Simulation summary

At the DFT-r2SCAN level, TaTiN2 (Pmma) (on the lattice of TaMoN2) shows an average DOS within approximately ±0.2 eV of the Fermi level of 0.452 states/eV per atom. At the MS2 level, GaAl2P2Sb (I-4m2) (+3% biaxial strain in the (001) plane, other dimensions held) shows a total energy per atom referenced to zero strain of 20.72 meV atom⁻¹ and a mean in-plane normal stress in the tension-positive convention of 4.489 GPa. At the DFT-PBEsol level, HfCuGe (P63/mmc) (remark: without LO-TO splitting) shows a highest phonon wavenumber at q = 0 (without LO–TO splitting) of 283 cm⁻¹. At the r²SCAN+D3(BJ) level, CdI2-type vanadium ditelluride (+2.25% shear deformation between [1-100] and [11-20]) shows an average nearest-neighbour interatomic distance of 2.693 Å, a minimum distance from V to its nearest neighbors of 2.693 Å and a largest V–ligand distance in the first coordination shell of 2.720 Å. At the SevenNet-l3i5 (machine-learned potential) level, HgZrPd (P4/nmm) shows a formation energy per atom of -0.39 eV/atom. At the MACE-MPA-0 (machine-learned potential) level, Zn3Ru (P63/mmc) shows a formation energy per atom of -0.11 eV/atom. At the EV93 level, Cs2MgI3Cl (Immm) shows a theoretical energy gap of 3.52 eV. At the DFT-HSE06 level, CaInCl3 (Cmcm) shows a theoretical energy gap of 4.23 eV.